Calculated properties

CsCaPdF6 (Imma); r2SCAN; Ca quadrupolar coupling constant C_Q (absolute value): 5.20 MHz; max. NQR freq. (Ca): 1.09 MHz
Sm3CoGaS7 (P6_3); r2SCAN; Ga quadrupolar coupling constant C_Q (absolute value): 1.12 MHz; max. NQR freq. (Ga): 0.564 MHz
ZrCu4Si2 (P4_2/mnm); r2SCAN; Cu quadrupolar coupling constant C_Q (absolute value): 5.26 MHz; max. NQR freq. (Cu): 2.64 MHz; silicon electric field gradient (V_zz): 1.66 ×10²¹ V/m²; asymmetry parameter of the electric field gradient at Si: 0.63
Ba2In3GaAl4 (P-4m2); r2SCAN; Ga quadrupolar coupling constant C_Q (absolute value): 29.8 MHz; max. NQR freq. (Ga): 14.9 MHz
Pd3InSb2 (Cmcm); r2SCAN; Sb quadrupolar coupling constant C_Q (absolute value): 29.4 MHz; max. NQR freq. (Sb): 8.12 MHz
CsNaCeBr6 (P-31c); r2SCAN+rVV10; Na quadrupolar coupling constant C_Q (absolute value): 0.052 MHz; max. NQR freq. (Na): 0.026 MHz; cerium electric field gradient (V_zz): -2.09 ×10²¹ V/m²; asymmetry parameter of the electric field gradient at Ce: 0.00; bromine electric field gradient (V_zz): 8.60 ×10²¹ V/m²; asymmetry parameter of the electric field gradient at Br: 0.25
La6GeAs2S3 (C2/m); r2SCAN+rVV10; As quadrupolar coupling constant C_Q (absolute value): 11.6 MHz; max. NQR freq. (As): 5.92 MHz
Mg14NbSb (P-6m2); r2SCAN; Sb quadrupolar coupling constant C_Q (absolute value): 27.7 MHz; max. NQR freq. (Sb): 8.30 MHz
C13H24N2O (P2/c); r2SCAN+rVV10; N quadrupolar coupling constant C_Q (absolute value): 4.63 MHz; max. NQR freq. (N): 3.75 MHz
CaNi2Al9 (P6/mmm); r2SCAN; Ni quadrupolar coupling constant C_Q (absolute value): 8.40 MHz; max. NQR freq. (Ni): 4.20 MHz
CoNiZn2 (P4/mmm); r2SCAN; Ni quadrupolar coupling constant C_Q (absolute value): 5.43 MHz; max. NQR freq. (Ni): 2.79 MHz; zinc electric field gradient (V_zz): -0.86 ×10²¹ V/m²; asymmetry parameter of the electric field gradient at Zn: 0.60; Zn quadrupolar coupling constant C_Q (absolute value): 2.52 MHz; max. NQR freq. (Zn): 0.714 MHz
KPuV2O8 (C2/m); r2SCAN+U; V quadrupolar coupling constant C_Q (absolute value): 3.75 MHz; max. NQR freq. (V): 0.748 MHz